DFT results

Task: estimate the LDA result for CrAl in Pm3̄m, no. 221.
Answer: magnetic moment 0.0 μB per atom

Task: estimate the PBEsol result for Hf5MoCo4 in P4/mmm (+4.5% shear strain between [100] and [001]).
Answer: magnetic moment 0.1 μB per atom